We ran HSE06 on the (101) surface of LaNbO4 in I41/a (4.9 Å film) and found that its surface formation energy is 0.77 J/m2.